Relaxed structures from a DFT study of these cases:
- interstitial S in Ti (P63/mmc)
- a neutral Ti vacancy in Ti (P63/mmc)
- S trapped at a vacancy in Ti (P63/mmc)
- S migration by the interstitial mechanism in Ti (P63/mmc)

They can include metastable forms, forms that only their symmetry keeps from distorting, and reference structures, such as a clean host or a free molecule. Many lattices were held, and may come from another functional. Learned potentials proposed many of the starting structures, and made any amorphous part.

A supercell (1 S and 96 Ti atoms), relaxed in r2SCAN:
97
Lattice="11.7438 0 0 -5.8719 10.1705 0 0 0 13.9178" pbc="T T T"
Ti 2.933 1.836 0.955
Ti -4.527 9.254 0.955
Ti -1.348 9.256 0.954
Ti 5.886 1.704 1.147
Ti 1.47 4.264 1.143
Ti 4.391 4.265 1.138
Ti -2.936 6.764 1.147
Ti 0.022 6.775 1.139
Ti 2.933 6.782 1.141
Ti 5.845 6.775 1.141
Ti 1.487 9.309 1.141
Ti 4.386 9.304 1.137
Ti -0.017 1.705 1.151
Ti 8.805 1.697 1.157
Ti -1.471 4.238 1.157
Ti 7.338 4.24 1.157
S 2.934 0.002 2.319
Ti 7.356 0.866 3.502
Ti 10.256 0.862 3.498
Ti -0.025 3.396 3.502
Ti 2.935 3.408 3.492
Ti 5.897 3.397 3.497
Ti 8.809 3.389 3.499
Ti -1.472 5.905 3.498
Ti 1.47 5.931 3.483
Ti 4.406 5.932 3.482
Ti 7.35 5.91 3.5
Ti 0.017 8.465 3.49
Ti 2.938 8.475 3.482
Ti 5.857 8.467 3.492
Ti 1.348 0.917 3.689
Ti 4.525 0.916 3.684
Ti -2.932 8.336 3.684
Ti 2.937 1.734 5.831
Ti 8.807 1.682 5.826
Ti -1.458 4.245 5.828
Ti 1.462 4.229 5.803
Ti 4.407 4.231 5.801
Ti 7.327 4.244 5.825
Ti -0.01 6.782 5.801
Ti 2.936 6.78 5.783
Ti 5.88 6.782 5.801
Ti -4.436 9.302 5.831
Ti -1.434 9.306 5.83
Ti 1.462 9.329 5.802
Ti 4.408 9.332 5.802
Ti -0.069 1.733 5.873
Ti 5.936 1.734 5.873
Ti -2.934 6.705 5.872
Ti 1.469 0.847 8.144
Ti 4.403 0.845 8.146
Ti 7.354 0.841 8.142
Ti 10.263 0.841 8.143
Ti -0.001 3.404 8.144
Ti 2.938 3.391 8.125
Ti 5.874 3.404 8.142
Ti 8.808 3.39 8.115
Ti -1.455 5.925 8.143
Ti 1.479 5.939 8.11
Ti 4.394 5.938 8.11
Ti 7.33 5.924 8.141
Ti -2.934 8.477 8.144
Ti 0.001 8.475 8.123
Ti 2.937 8.462 8.11
Ti 5.872 8.475 8.125
Ti -0.001 1.696 10.435
Ti 2.934 1.694 10.413
Ti 5.872 1.697 10.433
Ti 8.807 1.708 10.447
Ti -1.48 4.232 10.448
Ti 1.454 4.247 10.415
Ti 4.415 4.246 10.415
Ti 7.349 4.232 10.447
Ti -2.938 6.78 10.432
Ti 0.001 6.767 10.415
Ti 2.935 6.78 10.443
Ti 5.871 6.767 10.414
Ti -4.402 9.326 10.412
Ti -1.47 9.323 10.414
Ti 1.48 9.329 10.414
Ti 4.39 9.33 10.415
Ti 1.435 0.866 12.728
Ti 4.437 0.868 12.727
Ti 2.935 3.466 12.685
Ti 1.46 5.925 12.733
Ti 4.42 5.927 12.732
Ti -2.935 8.437 12.727
Ti 0.068 8.438 12.686
Ti 5.809 8.437 12.683
Ti 2.938 8.488 12.731
Ti 7.336 0.839 12.756
Ti 10.282 0.841 12.756
Ti 0.009 3.388 12.757
Ti 5.864 3.389 12.756
Ti 8.807 3.39 12.774
Ti -1.462 5.94 12.755
Ti 7.337 5.941 12.756

A supercell (1 S and 95 Ti atoms), relaxed in r2SCAN:
96
Lattice="11.7438 0 0 -5.8719 10.1705 0 0 0 13.9178" pbc="T T T"
S 0.004 1.291 1.161
Ti 5.866 1.738 1.16
Ti 2.628 1.833 1.159
Ti 9.114 1.832 1.16
Ti 7.337 4.149 1.16
Ti 4.405 4.156 1.16
Ti -1.568 4.5 1.16
Ti 1.568 4.504 1.16
Ti 5.874 6.715 1.16
Ti -2.921 6.86 1.16
Ti 0 6.891 1.16
Ti 2.924 6.866 1.16
Ti -4.463 9.28 1.16
Ti 4.478 9.284 1.161
Ti -1.544 9.398 1.159
Ti 1.548 9.399 1.159
Ti 0.002 3.158 2.981
Ti 4.354 0.912 3.424
Ti 7.39 0.914 3.421
Ti 0.001 8.553 3.449
Ti 1.444 0.75 3.509
Ti 10.302 0.751 3.512
Ti 2.873 3.38 3.488
Ti 5.872 3.405 3.513
Ti 8.874 3.378 3.49
Ti 4.362 5.884 3.452
Ti 7.386 5.881 3.451
Ti -1.417 5.984 3.512
Ti 1.422 5.987 3.512
Ti 5.875 8.346 3.51
Ti -2.956 8.472 3.5
Ti 2.961 8.475 3.499
Ti -0.001 1.776 5.692
Ti 2.931 1.684 5.798
Ti 5.872 1.675 5.783
Ti 8.812 1.681 5.797
Ti 4.373 4.227 5.804
Ti 7.369 4.227 5.806
Ti -1.412 4.253 5.759
Ti 1.411 4.255 5.759
Ti 5.873 6.713 5.783
Ti -2.957 6.775 5.803
Ti 2.958 6.774 5.804
Ti 0.001 6.865 5.829
Ti -4.433 9.32 5.821
Ti 4.434 9.319 5.821
Ti -1.481 9.354 5.78
Ti 1.48 9.354 5.778
Ti 1.427 0.855 8.119
Ti 4.393 0.869 8.119
Ti 7.353 0.869 8.119
Ti 10.318 0.856 8.119
Ti 0.002 3.403 8.119
Ti 2.893 3.408 8.119
Ti 5.872 3.383 8.119
Ti 8.851 3.404 8.118
Ti -1.466 5.927 8.119
Ti 1.467 5.926 8.119
Ti 4.41 5.929 8.119
Ti 7.338 5.929 8.12
Ti 5.874 8.411 8.119
Ti -2.906 8.487 8.119
Ti 0.001 8.54 8.119
Ti 2.908 8.486 8.119
Ti 2.93 1.685 10.44
Ti 8.812 1.681 10.441
Ti 4.373 4.227 10.433
Ti 7.369 4.226 10.432
Ti -2.957 6.775 10.435
Ti 2.957 6.774 10.434
Ti 0 6.864 10.408
Ti -4.433 9.32 10.417
Ti 4.434 9.319 10.416
Ti 5.872 1.675 10.455
Ti -0.002 1.776 10.546
Ti -1.412 4.254 10.478
Ti 1.41 4.255 10.479
Ti 5.873 6.713 10.456
Ti -1.481 9.354 10.458
Ti 1.48 9.354 10.459
Ti 1.443 0.751 12.728
Ti 10.3 0.75 12.726
Ti 2.873 3.38 12.75
Ti 5.872 3.405 12.724
Ti 8.874 3.378 12.748
Ti -1.417 5.984 12.725
Ti 1.422 5.987 12.726
Ti 5.875 8.346 12.729
Ti -2.956 8.472 12.738
Ti 2.961 8.475 12.738
Ti 4.353 0.912 12.814
Ti 7.389 0.914 12.815
Ti 4.362 5.884 12.786
Ti 7.385 5.88 12.787
Ti 0.001 8.553 12.788
Ti 0.003 3.158 13.257

A supercell (1 S and 95 Ti atoms), relaxed in r2SCAN:
96
Lattice="11.7438 0 0 -5.8719 10.1705 0 0 0 13.9178" pbc="T T T"
S -0.003 1.688 1.159
Ti 2.872 1.735 1.159
Ti 5.87 1.703 1.16
Ti 8.868 1.733 1.161
Ti -1.473 4.178 1.159
Ti 1.471 4.174 1.16
Ti 4.394 4.235 1.159
Ti 7.34 4.236 1.16
Ti -2.943 6.779 1.159
Ti -0.001 6.763 1.16
Ti 2.941 6.779 1.16
Ti 5.868 6.788 1.159
Ti -1.486 9.333 1.16
Ti 1.485 9.335 1.16
Ti -4.464 9.354 1.156
Ti 4.465 9.359 1.158
Ti 0.002 3.339 3.446
Ti 1.431 0.866 3.452
Ti 4.384 0.854 3.465
Ti 7.365 0.853 3.465
Ti 10.319 0.867 3.453
Ti 2.978 3.413 3.508
Ti 5.871 3.405 3.483
Ti 8.765 3.414 3.508
Ti -1.459 5.909 3.465
Ti 1.461 5.909 3.465
Ti 4.417 5.923 3.483
Ti 7.328 5.925 3.482
Ti 5.872 8.425 3.506
Ti -2.95 8.49 3.465
Ti 0.003 8.475 3.46
Ti 2.955 8.493 3.463
Ti -0.003 1.696 5.777
Ti 2.926 1.683 5.782
Ti 5.871 1.696 5.783
Ti 8.815 1.683 5.782
Ti -1.453 4.236 5.78
Ti 1.449 4.235 5.781
Ti 4.405 4.24 5.815
Ti 7.332 4.241 5.815
Ti -2.938 6.778 5.783
Ti -0.003 6.789 5.795
Ti 2.934 6.781 5.783
Ti 5.87 6.774 5.814
Ti -4.399 9.335 5.782
Ti -1.463 9.32 5.794
Ti 1.461 9.32 5.794
Ti 4.397 9.337 5.783
Ti 1.475 0.842 8.118
Ti 10.271 0.843 8.118
Ti 4.408 0.851 8.119
Ti 7.338 0.852 8.118
Ti -0.001 3.396 8.118
Ti 2.915 3.377 8.118
Ti 5.872 3.379 8.119
Ti 8.828 3.379 8.118
Ti -1.472 5.929 8.119
Ti 1.476 5.932 8.117
Ti 4.396 5.937 8.118
Ti 7.348 5.936 8.118
Ti -2.936 8.467 8.118
Ti 0.001 8.475 8.119
Ti 2.94 8.469 8.119
Ti 5.873 8.496 8.118
Ti 4.406 4.24 10.422
Ti 7.332 4.24 10.422
Ti -0.002 6.788 10.442
Ti 5.87 6.775 10.422
Ti -1.463 9.32 10.443
Ti 1.461 9.321 10.443
Ti -0.001 1.697 10.457
Ti 2.926 1.682 10.456
Ti 5.87 1.695 10.456
Ti 8.814 1.683 10.455
Ti -1.454 4.234 10.457
Ti 1.449 4.237 10.454
Ti -2.938 6.778 10.454
Ti 2.934 6.781 10.454
Ti -4.4 9.335 10.453
Ti 4.398 9.337 10.454
Ti 2.977 3.413 12.729
Ti 8.764 3.413 12.73
Ti 5.873 8.424 12.729
Ti 1.428 0.865 12.784
Ti 4.38 0.851 12.775
Ti 7.365 0.852 12.774
Ti 10.317 0.869 12.783
Ti 0.004 3.338 12.79
Ti 5.871 3.404 12.754
Ti -1.459 5.909 12.771
Ti 1.461 5.908 12.773
Ti 4.417 5.923 12.754
Ti 7.328 5.923 12.754
Ti -2.951 8.489 12.77
Ti 0.003 8.474 12.778
Ti 2.955 8.491 12.773
